| Crystal | Space group | System | Functional | CBM depth below vacuum [eV] |
|---|---|---|---|---|
| orthorhombic B4 S7 Sr1 | Pmn21 | (100) surface, SrS-terminated, with BS2 beneath, from the bulk band edges | HSE06 | 1.46 |
| triclinic C4H6CdClN3O3S | P-1 | (10-1) surface, terminated by O (out of OH), with H (out of HS), S (out of HS), CO2H, H (out of OH) and C beneath, from the bulk band edges | r2SCAN+rVV10 | 2.74 |
| BiInO4 | P2/c | (010) surface, ending in 2 O over In, from the bulk band edges | HSE06 | 7.44 |
| LiCaUF8 | I-4 | (112) surface, ending in F over F and F, from the bulk band edges | HSE06 | 5.98 |
| monoclinic Ag1 Al4 In1 Se8 | C2 | (100) surface, Se-terminated, with AlSe and AgInAl2Se4 beneath, from the bulk band edges | r2SCAN+rVV10 | 4.88 |
| Cu2ZnSiSeS3 | Cm | (001) surface, ending in half a plane of Cu over Se, from the bulk band edges | r2SCAN | 3.15 |
| trigonal Ag3 C6 Co1 N6 | P-31m | (10-10) surface, terminated by half a plane of Ag, with 2 N beneath, from the bulk band edges | r2SCAN | 3.21 |
| cubic Cl6 Cs2 Ta1 | Fm-3m | (331) surface, terminated by 2 Cl, with CsCl beneath, from the bulk band edges | HSE06 | 3.58 |
| CuCoF4 | Cmmm | (110) surface, ending in F over Cu, from the bulk band edges | r2SCAN+U | 6.51 |
| LuAP (LuAlO3) | - | (010) surface, terminated by half a plane of LuO, with O beneath, from the bulk band edges | r2SCAN | -0.92 |
| orthorhombic Ba1 Mg1 P1 Sb1 Sr1 | Cmc21 | (130) surface, Sr-terminated, with Mg beneath, from the bulk band edges | HSE06 | 1.98 |
| C34H18O20Sr5 | P-1 | (001) surface, ending in 2 H over half a plane of H, 2 C and 2 C, from the bulk band edges | r2SCAN+rVV10 | 1.99 |